DFT results

We ran r2SCAN on Pt3La4Si [Pmm2] and found that its bulk modulus is 82 GPa.